Relaxed structures from a DFT study of W on Ga's site near the interface of amorphous Al2O3 on amorphous InGaZnO4

They can include metastable forms and reference structures, such as a clean host or a free molecule. Learned potentials proposed many of the starting structures, and made any amorphous part.

A periodic cell (Al52Ga19In20O158WZn20, charge +2, net moment 1 μB), relaxed in r2SCAN:
270
Lattice="11 0 0 0 11 0 0 0 25.6374" pbc="T T T"
O 10.449 2.518 0.001
O 7.578 9.313 0.127
W 8.88 3.391 0.187
O 0.32 9.917 0.236
In 2.712 4.025 0.483
Zn 3.417 0.648 0.676
O 5.862 7.155 0.709
O 9.292 5.04 0.782
Zn 6.461 10.614 0.869
In 3.72 7.547 1.05
Ga 5.813 5.253 1.102
O 1.514 7.724 1.1
In 9.381 8.981 1.101
O 5.695 3.122 1.19
In 0.154 6.127 1.227
O 3.947 5.425 1.303
O 3.379 9.884 1.55
O 2.806 2.23 1.719
O 0.154 0.885 1.776
O 8.489 2.691 1.767
Zn 1.51 9.621 1.846
Zn 0.727 2.593 2.232
O 1.031 4.458 2.164
O 5.733 0.237 2.463
O 9.712 7.324 2.515
Ga 6.01 2.064 2.591
O 8.761 10.35 2.618
O 6.517 5.474 2.869
O 4.378 7.708 3.074
Ga 10.305 0.114 3.243
Zn 8.457 5.88 3.223
O 0.448 9.615 3.492
In 4.291 9.852 3.541
Ga 3.03 2.002 3.582
O 1.174 6.668 3.618
Zn 8.921 2.757 3.733
O 4.73 2.642 3.884
O 7.224 1.942 3.951
Zn 5.11 4.652 4.037
Ga 1.41 4.841 3.993
Ga 10.814 7.855 3.969
O 2.924 0.318 4.21
O 1.516 2.886 4.162
O 9.421 4.498 4.253
Zn 2.991 7.045 4.283
In 6.077 7.309 4.372
In 7.459 10.829 4.396
O 10.133 1.382 4.542
O 3.267 5.074 4.558
O 6.042 9.356 4.56
O 7.983 6.835 5.052
O 3.017 8.766 5.136
Zn 1.622 10.083 5.064
Ga 5.774 2.368 5.584
O 6.278 4.162 5.561
Zn 0.182 2.825 5.685
O 10.717 8.003 5.744
O 8.912 10.07 5.698
O 0.903 4.845 5.862
In 8.381 4.895 6.044
O 6.615 0.847 6.096
O 5.034 6.725 6.125
In 2.835 4.103 6.486
O 4.135 2.343 6.564
In 8.778 8.194 6.718
Zn 0.352 6.463 6.782
O 0.941 10.687 6.763
In 9.884 0.47 6.887
O 9.709 2.622 7.048
In 3.948 8.26 6.976
Zn 2.785 0.871 7.088
O 1.527 2.518 7.155
Zn 5.709 5.37 7.418
O 9.481 6.197 7.417
O 4.176 10.344 7.38
O 1.831 7.588 7.605
O 7.027 8.744 7.809
In 6.38 10.776 7.824
O 7.443 4.416 7.856
Ga 0.889 9.197 7.894
O 4.042 4.497 8.115
O 8.411 0.376 8.415
O 10.162 8.872 8.46
In 8.048 2.538 8.57
Ga 4.374 2.673 8.579
O 6.03 1.866 8.657
In 0.247 3.061 8.779
O 3.3 1.145 9.094
Zn 8.554 5.508 9.074
O 4.218 8.262 9.1
O 10.899 1.026 9.266
O 5.957 6.072 9.303
Ga 3.856 10.148 9.298
O 1.946 9.702 9.376
Zn 2.257 7.522 9.588
O 9.473 3.818 9.668
In 6.335 8.11 9.684
O 5.653 10.388 9.927
Zn 1.592 0.525 9.979
O 1.682 3.895 10.007
Ga 9.994 7.917 10.074
O 8.327 7.069 10.234
Ga 4.686 5.24 10.315
In 9.351 0.192 10.408
O 4.522 3.367 10.43
O 0.475 6.904 10.371
Zn 5.986 1.375 10.587
O 7.911 1.729 10.661
O 3.183 6.328 10.777
Ga 2.849 2.993 11.208
O 9.731 9.348 11.255
O 2.111 1.376 11.598
In 1.181 5.31 11.601
In 9.146 3.023 11.709
O 3.419 9.332 11.75
Ga 4.226 7.469 11.947
O 5.411 5.885 12.017
Zn 7.492 6.346 11.974
O 5.92 8.423 11.984
O 5.146 1.205 12.28
O 0.004 3.571 12.297
Zn 5.061 10.293 12.29
O 10.044 0.981 12.383
O 8.126 4.64 12.464
O 2.761 4.162 12.61
Ga 0.826 1.261 12.874
Ga 9.787 8.947 13.057
Ga 2.282 9.126 13.219
O 8.31 7.761 13.262
Zn 4.338 4.846 13.394
O 0.531 8.291 13.356
O 3.226 7.37 13.462
O 0.454 5.614 13.587
Ga 5.939 2.003 13.681
O 7.806 2.186 13.743
Ga 6.688 8.446 13.787
O 1.47 10.755 13.764
O 5.859 3.809 14.018
Al 0.015 3.975 14.081
Al 7.707 4.076 14.076
O 6.274 10.204 14.059
O 0.606 2.265 14.382
O 9.49 10.021 14.524
Al 0.611 6.998 14.572
In 9.343 1.138 14.772
O 9.374 3.808 14.868
O 7.422 5.584 15.069
O 3.051 9.262 15.051
O 5.704 7.616 15.224
O 4.079 5.701 15.306
Al 3.59 7.532 15.269
O 5.331 1.456 15.381
Al 1.851 10.468 15.495
O 10.194 7.295 15.567
O 1.932 6.777 15.669
Al 6.205 10.943 15.659
O 3.014 3.374 15.757
Al 5.768 5.722 15.814
O 0.648 4.245 15.92
Al 2.403 5.044 15.997
Al 8.646 6.526 15.986
Al 9.788 9.033 15.992
Al 1.344 2.493 16.059
O 7.842 0.353 16.232
O 2.181 0.966 16.272
O 8.155 8.274 16.312
O 0.42 9.722 16.322
Al 4.561 2.771 16.363
O 10.479 1.916 16.602
Al 9.768 3.623 16.673
O 5.683 4.13 16.775
O 5.53 9.778 16.792
Al 6.49 8.232 16.911
O 8.949 5.221 17.187
O 3.912 7.704 17.227
O 8.048 2.888 17.257
O 6.612 6.399 17.38
Al 7.24 4.414 17.582
Al 7.869 1.22 17.771
O 2.364 5.259 17.775
Al 4.165 9.342 17.81
O 2.696 10.174 17.761
O 4.233 1.927 17.873
O 1.525 2.6 18.014
Al 0.947 9.619 18.028
Al 2.585 1.043 18.107
Al 2.691 6.906 18.249
O 1.272 7.92 18.448
O 10.361 3.641 18.497
O 10.148 9.169 18.541
Al 10.853 1.836 18.574
O 6.454 0.588 18.665
Al 1.204 4.279 18.721
O 6.747 8.52 18.7
O 0.82 0.243 18.804
O 9.267 0.921 18.804
Al 7.212 6.816 19.121
O 7.448 4.768 19.315
Al 9.416 5.052 19.276
O 8.972 6.843 19.269
Al 10.665 7.539 19.28
Al 5.033 1.535 19.412
O 0.218 5.716 19.46
O 4.558 9.395 19.606
Al 9.464 10.384 19.638
O 3.536 6.757 19.807
Al 6.372 10.001 19.756
O 3.306 0.918 19.891
O 2.189 4.126 20.232
O 0.473 1.997 20.409
O 5.877 2.852 20.398
O 5.987 6.433 20.361
O 7.977 10.198 20.495
Al 0.969 0.266 20.682
Al 6.111 4.674 20.748
Al 4.854 7.809 20.658
O 2.056 9.799 20.834
O 5.527 0.366 20.911
Al 3.032 5.506 20.949
O 9.551 4.753 21.034
O 0.039 7.728 20.982
Al 3.73 10.498 20.963
O 10.421 10.477 21.066
Al 1.442 3.024 21.399
Al 0.102 5.883 21.44
O 6.194 8.794 21.442
Al 6.471 1.708 21.684
O 4.423 4.676 21.713
Al 1.652 8.229 21.73
O 1.858 6.388 21.886
O 3.658 8.262 21.961
O 8.191 2.123 22.137
Al 7.619 9.537 22.083
Al 8.682 3.861 22.224
O 7.098 4.695 22.284
O 0.623 4.158 22.388
O 1.004 0.496 22.515
O 2.748 2.468 22.492
Al 10.656 10.227 22.812
O 3.802 10.947 22.848
Al 4.183 3.378 22.904
O 9.097 9.063 22.933
O 7.056 0.003 23.09
O 5.593 2.291 23.119
O 10.384 6.241 23.096
O 0.815 8.894 23.29
Al 2.408 0.94 23.354
Al 8.38 1.127 23.641
Al 4.206 7.964 23.586
Al 6.716 5.638 23.737
O 5.306 6.633 23.762
Al 9.456 7.529 23.756
Al 5.332 10.871 23.757
O 9.336 3.959 23.876
Al 10.98 4.76 23.855
O 9.914 0.385 24.112
O 7.799 7.015 24.133
O 5.396 9.165 24.257
O 4.139 3.513 24.662
O 2.893 8.038 24.725
O 1.894 1.008 25.028
O 7.641 2.072 24.951
Al 6.57 8.014 25.009
Al 1.109 8.419 25.017
Al 5.787 2.675 25.056
O 6.782 4.508 25.143
O 1.056 4.99 25.198
O 5.224 0.8 25.29
O 10.339 7.654 25.303
Al 0.166 0.721 25.546

A periodic cell (Al52Ga19In20O158WZn20, charge -3), relaxed in r2SCAN:
270
Lattice="11 0 0 0 11 0 0 0 25.6374" pbc="T T T"
O 0.368 9.949 0.099
W 8.535 3.935 0.223
O 7.601 9.428 0.186
In 2.697 4.03 0.352
O 5.746 7.089 0.606
Zn 6.971 0.199 0.777
Zn 3.629 0.683 0.751
In 9.471 9.12 1.022
O 5.764 3.37 1.138
In 3.608 7.588 1.107
O 1.442 7.793 1.107
O 8.192 5.42 1.154
In 0.062 6.179 1.174
Ga 5.66 5.329 1.32
O 3.801 5.463 1.334
O 3.393 9.875 1.514
O 0.317 0.978 1.605
O 2.92 2.345 1.636
Zn 0.351 2.886 1.595
O 9.236 2.975 1.553
Zn 1.512 9.76 1.783
O 5.697 0.476 2.261
O 0.85 4.572 2.251
O 8.77 10.692 2.297
O 9.668 7.493 2.481
Ga 5.839 2.289 2.615
Ga 10.354 0.318 3.021
O 6.269 5.603 3.07
O 4.204 7.769 3.112
Zn 8.346 6.03 3.185
O 0.393 9.767 3.417
Ga 2.835 2.186 3.49
In 4.277 9.994 3.467
O 7.36 2.106 3.596
Zn 9.004 2.97 3.619
O 1.106 6.825 3.707
O 4.589 2.793 3.901
Ga 10.746 8.026 3.942
In 7.363 0.011 4.019
O 2.802 0.433 3.964
Ga 1.315 4.977 4.033
O 6.153 9.369 4.035
O 9.37 4.706 4.212
Zn 4.918 4.753 4.249
O 10.155 1.497 4.386
O 1.542 3.106 4.385
Zn 2.869 7.259 4.43
In 5.94 7.384 4.37
O 3.135 5.307 4.723
O 7.859 6.905 5.049
Zn 1.604 10.304 5.02
O 3.049 9.023 5.207
O 8.667 10.171 5.438
O 5.987 0.737 5.506
O 6.179 4.177 5.642
Zn 0.02 3.12 5.725
O 10.608 8.245 5.729
Ga 5.49 2.466 5.775
O 0.743 5.055 5.933
In 8.297 4.925 6.038
O 4.956 6.95 6.193
In 9.697 0.678 6.405
O 3.772 2.535 6.563
O 9.275 2.855 6.629
In 2.604 4.318 6.624
In 8.601 8.323 6.577
O 0.779 10.87 6.714
Zn 0.245 6.71 6.794
In 3.908 8.507 7.09
Zn 2.493 1.101 7.209
O 1.201 2.64 7.267
O 9.381 6.386 7.348
In 6.195 10.97 7.421
Zn 5.696 5.667 7.483
O 3.965 10.671 7.476
O 1.776 7.815 7.637
O 6.769 8.949 7.6
O 5.974 2.107 7.883
O 7.357 4.665 7.944
Ga 0.778 9.401 7.882
O 8.236 0.586 7.952
O 4.035 4.713 8.127
In 7.969 2.691 8.432
Ga 4.39 2.879 8.481
O 10.106 8.972 8.538
Zn 8.671 5.621 9.037
In 0.238 2.852 9.079
O 4.158 8.633 9.203
O 3.22 1.585 9.265
O 5.946 6.463 9.341
O 1.786 9.987 9.395
Ga 3.649 10.543 9.385
O 9.454 3.83 9.539
Zn 2.342 7.726 9.633
In 6.464 8.504 9.73
O 10.321 1.137 9.928
O 1.779 3.888 9.921
In 8.517 10.744 9.956
Ga 10.151 7.979 10.149
O 5.292 10.902 10.173
O 4.792 3.439 10.311
Ga 4.826 5.354 10.285
O 8.558 7.045 10.336
O 0.651 6.956 10.406
O 7.676 1.807 10.46
Zn 0.657 10.938 10.653
Zn 5.808 1.734 10.792
O 3.288 6.394 10.758
Ga 2.867 2.704 10.934
O 10.298 9.465 11.345
In 9.228 2.737 11.517
In 1.399 5.278 11.525
O 1.871 1.225 11.566
Zn 7.64 6.225 11.925
O 3.311 9.312 11.879
O 5.515 5.915 12.032
Ga 4.265 7.522 11.967
O 5.853 8.552 11.998
O 10.963 3.704 12.064
Zn 4.971 10.429 12.196
O 2.933 3.959 12.337
O 8.179 4.434 12.367
O 4.969 1.375 12.513
O 10.122 1.201 12.912
Ga 9.899 8.888 13.05
Ga 0.986 1.23 13.149
O 8.34 7.787 13.136
Zn 4.319 4.825 13.254
Ga 2.294 9.024 13.376
O 3.312 7.246 13.509
O 0.594 8.156 13.536
O 0.803 5.449 13.696
Ga 6.714 8.468 13.715
Al 0.057 3.889 13.806
Ga 5.869 2.095 13.878
O 7.712 2.175 13.926
Al 7.902 4 14.032
O 1.511 10.682 13.984
O 6.321 10.218 14.07
O 5.883 3.96 14.15
O 1.099 2.584 14.356
O 9.545 9.884 14.545
Al 0.693 6.828 14.706
In 9.281 1.01 14.827
O 9.584 3.771 14.815
O 7.597 5.486 15.028
O 3.112 9.127 15.146
O 5.782 7.518 15.152
O 4.134 5.592 15.325
Al 3.718 7.405 15.308
O 5.357 1.404 15.537
Al 5.864 5.344 15.545
O 10.22 7.112 15.627
Al 1.946 10.334 15.707
Al 6.238 10.865 15.69
O 2.024 6.691 15.817
O 3.102 3.303 15.92
Al 9.854 8.878 15.96
Al 1.424 2.446 16.136
Al 2.537 4.973 16.137
Al 8.633 6.422 16.143
O 7.881 0.206 16.272
O 8.217 8.206 16.342
O 2.242 0.903 16.359
O 10.578 1.807 16.437
O 0.451 9.571 16.434
O 0.757 4.184 16.474
Al 4.592 2.666 16.552
Al 9.911 3.507 16.677
O 5.76 4.003 16.825
O 5.557 9.664 16.771
Al 6.506 8.085 16.856
O 8.108 2.725 17.203
O 9.011 5.038 17.215
O 6.823 6.276 17.312
O 4.058 7.581 17.296
Al 7.335 4.263 17.59
O 2.738 10.049 17.73
Al 7.933 1.086 17.8
Al 4.234 9.236 17.839
O 2.67 5.135 17.913
O 4.255 1.811 18.025
Al 0.986 9.473 18.145
Al 2.612 0.922 18.214
O 1.561 2.446 18.162
Al 2.812 6.812 18.33
Al 1.174 4.242 18.494
O 10.304 3.39 18.566
O 1.417 7.832 18.577
O 6.507 0.442 18.657
O 6.786 8.413 18.66
O 10.251 8.997 18.7
O 9.355 0.746 18.794
Al 10.922 1.722 18.76
O 0.886 0.114 18.891
O 0.138 5.652 18.878
Al 7.257 6.722 19.093
Al 9.498 4.937 19.231
O 7.518 4.592 19.32
Al 10.732 7.324 19.308
O 8.975 6.723 19.355
Al 5.096 1.349 19.513
O 4.611 9.244 19.62
Al 9.532 10.242 19.708
Al 6.436 9.854 19.768
O 3.337 0.696 19.973
O 3.509 6.71 19.963
O 5.98 6.287 20.246
O 1.879 4.203 20.311
O 5.963 2.679 20.41
O 0.479 1.832 20.549
O 8.029 10.098 20.521
Al 6.162 4.519 20.673
Al 4.923 7.665 20.727
Al 1.04 0.118 20.779
O 2.038 9.609 20.835
O 5.613 0.204 20.902
O 9.808 4.625 20.997
Al 2.988 5.399 21.004
O 0.126 7.331 21.037
Al 3.762 10.233 21.035
O 10.47 10.349 21.147
O 6.303 8.641 21.434
Al 1.361 2.979 21.484
O 4.426 4.49 21.546
Al 6.579 1.527 21.747
Al 1.668 8.067 21.771
Al 0.154 5.658 21.877
O 3.728 8.33 21.968
O 8.254 2.124 22.067
O 7.22 4.761 22.145
O 1.956 6.255 22.149
Al 7.643 9.524 22.148
Al 8.773 3.879 22.195
O 2.777 2.379 22.433
O 1.116 0.32 22.595
O 0.607 3.987 22.675
Al 4.223 3.293 22.836
O 3.937 10.866 22.817
Al 10.658 10.159 22.908
O 9.107 8.98 22.998
O 7.082 0.039 23.052
O 5.675 2.306 23.07
Al 2.562 0.836 23.33
O 10.069 5.88 23.287
O 0.784 8.738 23.263
O 5.114 6.429 23.425
Al 6.634 5.672 23.574
Al 4.226 7.892 23.599
Al 8.622 1.536 23.763
Al 9.382 7.389 23.793
Al 5.42 10.802 23.808
O 9.251 3.405 23.917
O 9.996 0.466 24.099
O 7.659 7.04 24.154
O 5.46 9.067 24.236
Al 10.973 4.154 24.327
O 4.163 3.509 24.579
O 2.91 8.031 24.725
O 6.835 4.372 24.772
O 2.219 0.708 25.002
Al 5.832 2.711 24.982
Al 1.126 8.39 25.006
O 5.277 0.86 25.223
O 7.63 1.948 25.214
O 0.449 2.646 25.234
O 1.137 5.208 25.201
Al 6.644 8.122 25.181
O 10.297 7.654 25.288
Al 0.451 0.81 25.389

A periodic cell (Al52Ga19In20O158WZn20, charge -1), relaxed in r2SCAN:
270
Lattice="11 0 0 0 11 0 0 0 25.6374" pbc="T T T"
O 0.336 9.933 0.137
W 8.526 3.921 0.247
O 7.581 9.405 0.213
In 2.693 4.008 0.34
O 5.747 7.081 0.639
Zn 3.591 0.678 0.739
Zn 6.924 0.17 0.761
In 9.454 9.108 1.014
In 3.603 7.562 1.097
O 1.432 7.777 1.123
O 5.756 3.341 1.168
O 8.2 5.406 1.192
In 0.047 6.163 1.168
Ga 5.654 5.306 1.312
O 3.793 5.437 1.34
O 3.381 9.878 1.53
O 0.291 0.973 1.612
Zn 0.337 2.88 1.581
O 9.214 2.95 1.578
O 2.887 2.335 1.655
Zn 1.505 9.75 1.782
O 5.718 0.435 2.306
O 0.777 4.558 2.292
O 8.77 10.635 2.337
O 9.662 7.489 2.486
Ga 5.853 2.255 2.634
Ga 10.341 0.303 3.025
O 6.255 5.591 3.075
O 4.203 7.759 3.1
Zn 8.337 6.016 3.182
O 0.391 9.758 3.418
Ga 2.837 2.172 3.507
In 4.254 9.977 3.47
O 7.368 2.065 3.627
Zn 8.996 2.955 3.638
O 1.091 6.809 3.716
O 4.598 2.748 3.917
Ga 10.742 8.022 3.933
O 2.788 0.422 3.983
Ga 1.307 4.968 4.037
O 6.096 9.358 4.136
In 7.331 10.975 4.05
Zn 4.92 4.704 4.237
O 9.348 4.695 4.229
O 10.181 1.488 4.391
O 1.571 3.107 4.438
Zn 2.861 7.237 4.397
In 5.92 7.358 4.362
O 3.144 5.295 4.695
O 7.846 6.907 5.033
Zn 1.581 10.295 5.024
O 3.008 8.996 5.175
O 8.707 10.148 5.401
O 6.053 0.716 5.607
O 6.186 4.161 5.63
O 10.596 8.228 5.714
Ga 5.528 2.44 5.825
Zn 0.02 3.132 5.759
O 0.762 5.054 5.947
In 8.273 4.936 6.033
O 4.955 6.954 6.198
In 9.668 0.683 6.378
O 3.782 2.494 6.564
O 9.271 2.846 6.598
In 2.615 4.259 6.568
In 8.601 8.326 6.572
O 0.727 10.863 6.692
Zn 0.244 6.713 6.787
In 3.879 8.508 7.053
Zn 2.483 1.098 7.215
O 1.193 2.619 7.299
O 9.379 6.387 7.33
O 3.877 10.649 7.418
Zn 5.672 5.669 7.516
O 1.763 7.831 7.612
O 6.826 8.951 7.63
In 6.171 10.984 7.57
O 8.271 0.591 7.946
O 5.996 2.169 7.88
O 7.368 4.68 7.932
Ga 0.774 9.418 7.892
O 4.005 4.703 8.059
In 8.004 2.703 8.427
Ga 4.392 2.904 8.489
O 10.099 8.977 8.526
Zn 8.686 5.624 9.034
In 0.291 2.861 9.16
O 4.148 8.618 9.166
O 3.281 1.566 9.301
Ga 3.668 10.526 9.342
O 5.939 6.442 9.36
O 1.798 9.996 9.378
O 9.481 3.832 9.521
Zn 2.361 7.685 9.598
In 6.474 8.486 9.726
O 5.471 10.882 9.791
O 10.391 1.105 9.866
O 1.852 3.893 9.934
In 8.622 10.75 9.934
Ga 10.168 7.978 10.143
O 4.835 3.45 10.304
O 8.558 7.068 10.31
O 7.727 1.791 10.436
Ga 4.875 5.348 10.383
O 0.665 6.943 10.366
Zn 5.849 1.641 10.692
Zn 0.713 10.944 10.675
O 3.317 6.406 10.768
Ga 2.932 2.708 10.971
O 10.315 9.478 11.32
In 1.435 5.283 11.533
O 1.895 1.25 11.576
In 9.207 2.751 11.554
Zn 7.685 6.252 11.939
O 3.358 9.374 11.883
O 10.975 3.698 12.034
Ga 4.287 7.551 11.967
O 5.879 8.595 11.964
O 5.544 5.96 12.08
O 2.994 3.986 12.346
O 5.019 1.337 12.415
O 8.184 4.457 12.355
Zn 4.976 10.407 12.413
O 10.129 1.196 12.885
Ga 9.919 8.922 13.042
O 8.358 7.814 13.111
Ga 0.988 1.25 13.151
Zn 4.331 4.87 13.335
Ga 2.303 9.052 13.37
O 3.322 7.281 13.497
O 0.609 8.175 13.5
O 0.785 5.469 13.651
Ga 6.735 8.457 13.718
Ga 5.876 2.108 13.815
O 7.724 2.175 13.848
Al 0.041 3.906 13.787
Al 7.869 4.02 14.023
O 1.514 10.699 13.978
O 5.903 3.949 14.134
O 6.277 10.208 14.063
O 1.096 2.615 14.339
O 9.54 9.899 14.538
Al 0.696 6.844 14.673
In 9.278 1.03 14.813
O 9.565 3.784 14.794
O 7.59 5.525 14.999
O 5.791 7.55 15.15
O 3.123 9.155 15.131
O 4.157 5.62 15.328
Al 3.713 7.431 15.312
O 5.334 1.417 15.468
Al 5.89 5.432 15.629
O 10.225 7.127 15.593
Al 1.951 10.352 15.712
Al 6.213 10.886 15.683
O 2.025 6.699 15.779
O 3.1 3.329 15.901
Al 9.86 8.89 15.956
Al 1.419 2.467 16.123
Al 2.533 4.992 16.138
Al 8.651 6.428 16.116
O 7.859 0.22 16.244
O 2.243 0.928 16.343
O 8.228 8.209 16.339
O 10.574 1.821 16.407
O 0.455 9.581 16.424
Al 4.594 2.68 16.517
O 0.747 4.201 16.462
Al 9.907 3.517 16.667
O 5.77 4.006 16.814
O 5.553 9.683 16.773
Al 6.52 8.118 16.861
O 8.113 2.716 17.192
O 8.988 5.045 17.199
O 6.774 6.292 17.288
O 4.037 7.598 17.289
Al 7.337 4.236 17.597
O 2.732 10.066 17.711
Al 7.934 1.077 17.789
Al 4.226 9.249 17.839
O 2.658 5.154 17.909
O 4.269 1.817 17.993
Al 0.98 9.483 18.14
Al 2.615 0.941 18.2
O 1.554 2.458 18.154
Al 2.808 6.825 18.342
Al 1.169 4.253 18.494
O 10.294 3.398 18.559
O 1.413 7.845 18.583
O 6.51 0.446 18.658
O 6.783 8.418 18.662
O 10.243 9.001 18.688
O 9.356 0.742 18.782
Al 10.92 1.73 18.766
O 0.887 0.12 18.893
O 0.13 5.659 18.884
Al 7.244 6.717 19.086
Al 9.493 4.945 19.238
O 7.507 4.604 19.316
O 8.964 6.727 19.347
Al 10.724 7.333 19.31
Al 5.098 1.363 19.496
O 4.604 9.252 19.622
Al 9.522 10.24 19.702
Al 6.431 9.862 19.771
O 3.35 0.715 19.952
O 3.505 6.711 19.969
O 1.878 4.207 20.314
O 5.978 6.296 20.259
O 5.956 2.69 20.415
O 8.023 10.101 20.527
O 0.47 1.834 20.551
Al 6.154 4.529 20.683
Al 4.913 7.675 20.728
Al 1.022 0.118 20.78
O 5.609 0.214 20.905
O 2.043 9.627 20.851
O 9.793 4.634 21.008
Al 2.984 5.402 21.013
O 0.12 7.338 21.043
Al 3.764 10.262 21.024
O 10.46 10.338 21.145
O 6.287 8.652 21.449
Al 1.359 2.979 21.483
O 4.422 4.498 21.57
Al 6.571 1.537 21.742
Al 1.67 8.071 21.775
Al 0.151 5.66 21.878
O 3.715 8.313 21.979
O 8.249 2.121 22.081
Al 8.768 3.872 22.206
O 7.21 4.751 22.167
O 1.947 6.253 22.158
Al 7.638 9.523 22.151
O 2.768 2.373 22.443
O 1.087 0.325 22.603
O 0.597 3.979 22.676
Al 4.218 3.282 22.84
O 3.926 10.867 22.82
Al 10.645 10.152 22.905
O 9.098 8.973 23.011
O 7.087 0.04 23.074
O 5.671 2.293 23.088
Al 2.542 0.827 23.33
O 10.086 5.872 23.313
O 0.776 8.737 23.28
O 5.11 6.428 23.495
Al 6.627 5.662 23.592
Al 4.215 7.892 23.606
Al 8.589 1.505 23.769
Al 9.378 7.38 23.797
Al 5.41 10.801 23.804
O 9.231 3.407 23.946
O 9.978 0.451 24.122
O 7.661 7.025 24.173
Al 10.963 4.154 24.319
O 5.447 9.069 24.253
O 4.158 3.484 24.593
O 2.902 8.033 24.745
O 6.818 4.375 24.819
O 2.19 0.681 25.006
Al 5.825 2.696 24.996
Al 1.116 8.383 25.015
O 5.263 0.841 25.246
O 7.615 1.935 25.234
O 0.447 2.643 25.239
O 1.131 5.191 25.225
Al 6.626 8.102 25.181
O 10.282 7.641 25.308
Al 0.422 0.801 25.388
